Computed values

crystal, space group, system, functional, remark, result
CaZn2GaAl, "Imm2, no. 44", -, rMS-RPBEl, doubtful: it includes the strain energy of another functional's geometry, enthalpy of formation -0.32 eV per atom
KNiF2Cl2, P4/mmm, on the lattice of KTiF2Cl2, r2SCAN+rVV10, -, density of states within about 0.2 eV of the Fermi energy 0.236 states/eV per atom
MgZn2O3, "I-4m2, no. 119", "+2% equibiaxial strain in (001), other strain components zero", DFT (r2SCAN), -, mean nearest-neighbour (NN) spacing 1.997 Å; minimum first-shell distance around O 1.990 Å; largest O–ligand distance in the first coordination shell 2.008 Å
MgCd5S6, "Cm, no. 8", (010) plane strained biaxially by -2.4%, DFT-PBEsol, -, frequency of the lowest Γ-point optical mode (negative values denote imaginary frequencies) 39.36 cm-1